First-principles data

Task: estimate the r2SCAN result for Ga5ZnTi4 in P4/m.
Answer: elastic constant (C16) -0.5 GPa

Q: What does r2SCAN give for RuLa4Si in C2/c?
A: The elastic constant (C44) is 24.3 GPa, the elastic constant (C55) is 22.4 GPa, the elastic constant (C66) is 14.3 GPa, the elastic constant (C15) is 15.1 GPa, the elastic constant (C25) is 2.8 GPa and the elastic constant (C35) is 1.5 GPa.

Q: What does r2SCAN give for CrTa2B2 in P4/mbm?
A: The elastic constant (C11) is 580 GPa, the elastic constant (C12) is 138 GPa, the elastic constant (C13) is 168 GPa, the elastic constant (C33) is 552 GPa, the elastic constant (C44) is 254 GPa and the elastic constant (C66) is 203 GPa.

Q: What does r2SCAN+U give for Ni3P2O8 in P-1?
A: The elastic constant (C45) is -8.5 GPa, the elastic constant (C46) is 6.5 GPa and the elastic constant (C56) is 2.5 GPa.

Task: estimate the r2SCAN result for Zn6Au5Pt in Immm.
Answer: elastic constant (C44) 55.4 GPa, elastic constant (C55) 1.5 GPa and elastic constant (C66) 53.5 GPa

Task: estimate the r2SCAN result for IrNi3Sc4 in Pmmm.
Answer: elastic constant (C11) 210 GPa, elastic constant (C12) 93.1 GPa, elastic constant (C13) 92.0 GPa, elastic constant (C22) 212 GPa, elastic constant (C23) 85.6 GPa and elastic constant (C33) 206 GPa

Task: estimate the r2SCAN result for ScMnFe in Imma.
Answer: elastic constant (C11) 121 GPa, elastic constant (C12) 37.7 GPa, elastic constant (C13) 44.7 GPa, elastic constant (C22) 186 GPa, elastic constant (C23) 39.6 GPa and elastic constant (C33) 130 GPa

Task: estimate the r2SCAN result for MoBa2O5 in I4mm (remark: elastically unstable).
Answer: elastic constant (C11) 89.6 GPa, elastic constant (C12) 31.4 GPa, elastic constant (C13) 19.4 GPa, elastic constant (C33) 45.5 GPa, elastic constant (C44) 12.1 GPa and elastic constant (C66) -9.3 GPa

Q: What does r2SCAN give for Ca3N2 in C2/m?
A: The elastic constant (C46) is 2.2 GPa.

Task: estimate the r2SCAN+rVV10 result for Bi2ZnCaSr in Cmc21.
Answer: elastic constant (C44) 15.2 GPa, elastic constant (C55) 28.2 GPa and elastic constant (C66) 38.5 GPa

Task: estimate the r2SCAN+rVV10 result for Ag3Dy2CsTe5 in Cmcm.
Answer: elastic constant (C44) 20.6 GPa, elastic constant (C55) 18.7 GPa and elastic constant (C66) 18.3 GPa

Task: estimate the r2SCAN result for Mg8Zn in I4/mmm.
Answer: elastic constant (C11) 72.9 GPa, elastic constant (C12) 15.1 GPa, elastic constant (C13) 37.8 GPa, elastic constant (C33) 49.7 GPa, elastic constant (C44) 28.7 GPa and elastic constant (C66) 3.8 GPa

Q: What does r2SCAN give for TaSrBaN3 in C2/c (remark: elastically unstable)?
A: The elastic constant (C46) is -18.4 GPa.

Task: estimate the r2SCAN result for Zr3Ru2Ga4 in C2/m.
Answer: elastic constant (C11) 169 GPa, elastic constant (C12) 133 GPa, elastic constant (C13) 78.9 GPa, elastic constant (C22) 217 GPa, elastic constant (C23) 96.6 GPa and elastic constant (C33) 241 GPa

Q: What does r2SCAN give for LaSc5Al4 in P4/mmm?
A: The elastic constant (C11) is 94.7 GPa, the elastic constant (C12) is 43.1 GPa, the elastic constant (C13) is 52.4 GPa, the elastic constant (C33) is 81.7 GPa, the elastic constant (C44) is 65.6 GPa and the elastic constant (C66) is 72.5 GPa.

Task: estimate the r2SCAN+U result for Ca3MgFe2(CO3)6 in P-1.
Answer: elastic constant (C45) -0.6 GPa, elastic constant (C46) 13.7 GPa and elastic constant (C56) -18.6 GPa

Task: estimate the r2SCAN result for Hf2Se3 in Cc.
Answer: elastic constant (C46) 0.4 GPa

Task: estimate the r2SCAN result for CoGa4 in R-3m.
Answer: elastic constant (C11) 148 GPa, elastic constant (C12) 58.0 GPa, elastic constant (C13) 27.1 GPa, elastic constant (C33) 181 GPa, elastic constant (C44) 40.3 GPa and elastic constant (C14) 17.2 GPa

Task: estimate the r2SCAN+U result for Ag2MgCoF6 in P21/c.
Answer: elastic constant (C44) 29.6 GPa, elastic constant (C55) 29.0 GPa, elastic constant (C66) 24.9 GPa, elastic constant (C15) 0.2 GPa, elastic constant (C25) 1.6 GPa and elastic constant (C35) -0.8 GPa

Task: estimate the r2SCAN result for SnZr6N in R-3.
Answer: elastic constant (C11) 195 GPa, elastic constant (C12) 75.0 GPa, elastic constant (C13) 77.6 GPa, elastic constant (C33) 213 GPa, elastic constant (C44) 52.9 GPa and elastic constant (C14) 8.3 GPa

Task: estimate the r2SCAN result for Au2Pd2Mg3 in C2/m.
Answer: elastic constant (C11) 144 GPa, elastic constant (C12) 93.6 GPa, elastic constant (C13) 75.3 GPa, elastic constant (C22) 143 GPa, elastic constant (C23) 83.7 GPa and elastic constant (C33) 161 GPa

Q: What does r2SCAN give for AlAgLa6 in I4/mmm?
A: The elastic constant (C11) is 67.7 GPa, the elastic constant (C12) is 19.4 GPa, the elastic constant (C13) is 28.6 GPa, the elastic constant (C33) is 51.6 GPa, the elastic constant (C44) is 22.8 GPa and the elastic constant (C66) is 14.7 GPa.

Q: What does r2SCAN give for RbF4 in P1?
A: The elastic constant (C45) is 3.5 GPa, the elastic constant (C46) is -0.4 GPa and the elastic constant (C56) is 2.0 GPa.

Q: What does r2SCAN give for CaPt3As in I4mm?
A: The elastic constant (C11) is 182 GPa, the elastic constant (C12) is 117 GPa, the elastic constant (C13) is 121 GPa, the elastic constant (C33) is 255 GPa, the elastic constant (C44) is 45.9 GPa and the elastic constant (C66) is 58.3 GPa.